Computed values

Q: What does rev-vdW-DF2//r2SCAN+rVV10 give for the etch step (*O)2SiF2 + CHF3(g) → (*O)SiF3 + *OCHF2 (CHF3 breaking the Si-O back bond; once the site has reacted with 1 HF) on (101) surface of α-cristobalite SiO2 with 4.9 fluorine atoms per square nanometer (cell area 1.63 nm²) (remark: not checked against measurements)?
A: The energy of adsorption before reaction (negative = favourable) is -0.21 eV, the ΔE_rxn from isolated reactants to product is 0.15 eV and the reaction energy at the most favourable site found (product relative to separated reactants) is -0.11 eV.

Task: estimate the rev-vdW-DF2//r2SCAN+rVV10 result for the reaction SiH2I2(g) → SiH2I* + I* (dissociative adsorption) at the two atoms of one dimer (bare Ge and bare Ge) on otherwise H-covered Ge(001)-2×1 (2.56 nm² cell) (remark: not checked against measurements).
Answer: ΔE_ads before reaction (negative if bound) -0.61 eV and energy of reaction, from isolated reactants to product -1.81 eV